With PBE+D4, we obtain for Al3PAs2 in C222 a m_e* of 0.38 m_e.